First-principles data

Calculations on SnSr3OSe4 in Cmc21 (spin polarization neglected) with r2SCAN yield a ΔE_f of -1.92 eV/atom.
Calculations on MoSeF7 in P21 with r2SCAN+U+rVV10 yield a site magnetic moment (max.) of 1.74 Bohr magnetons, a μ_0M_s of 0.00 T and a ferromagnetic stabilization energy relative to the lowest competing magnetic order of -8 meV per magnetic atom.
Calculations on CoMnAs in Pnma with r2SCAN yield a ρ of 7.87 g/cc, an E_compound − E_competing phases of 37 meV/atom, a cohesive energy E_c of 3.90 eV/atom and a Fermi-level density of states of 0.26 per eV per atom.
With r2SCAN, we obtain for Hg2CaO3 in C2 a volume per atom of 16.9 Å³/atom.